zinc-blende InP in F-43m, vacancy of In, charge -3 by DFT (r2SCAN) (remark: such values missed their lab check, which had only other elements; one k-point can split like atoms by about 0.3 eV) => initial-state chemical shift of the P 2p binding energy with respect to the defect-free host, averaged over 4 atoms located 2.2 Å from the center of the defect -1.21 eV, initial-state chemical shift of the In 3d binding energy with respect to the defect-free host, averaged over 12 atoms located 4.0 Å from the center of the defect -0.81 eV
gallium(III) phosphide (GaP), Ga-site vacancy, q = -3 by DFT (r2SCAN) (remark: such values missed their lab check, which had only other elements) => initial-state chemical shift of the P 2p binding energy with respect to the defect-free host, averaged over 4 atoms located 2.1 Å from the center of the defect -1.64 eV, initial-state chemical shift of the Ga 2p binding energy with respect to the defect-free host, averaged over 6 atoms located 3.7 Å from the center of the defect -0.98 eV, initial-state chemical shift of the Ga 2p binding energy with respect to the defect-free host, averaged over 6 atoms located 3.8 Å from the center of the defect -0.99 eV